LuNbO4 (110) in C2/m, 11.3 Å thick by r2SCAN+D3(BJ)-ATM+SOC => conduction band minimum below the vacuum level 2.61 eV
CsTlCu2Cl4 (010) in I222, 4.0 Å thick by HISS => conduction band minimum below the vacuum level 2.02 eV
Pt3TeS5 in Cm, two-dimensional structure, 1-layer slab by r2SCAN+D3(BJ) (remark: doubtful) => conduction band minimum below the vacuum level 4.22 eV
YInSe3 (11-20) in R3c, 3.5 Å thick by HSE => conduction band minimum below the vacuum level 3.56 eV
Na2TlNbO4 (100) in I-42m, 14.7 Å thick by HSE => conduction band minimum below the vacuum level 3.12 eV
KLi2LuSb2 in P-3m1, (11-20) surface, 11.5 Å film by HSE => conduction band minimum below the vacuum level 2.62 eV
BiIn3Sb2Te9 in Cm, two-dimensional structure, 1-layer slab by BEEF-vdW (remark: doubtful) => conduction band minimum below the vacuum level 5.03 eV
Ga2Al3P5 (11-20) in R3m, 7.7 Å thick by HSE => conduction band minimum below the vacuum level 4.06 eV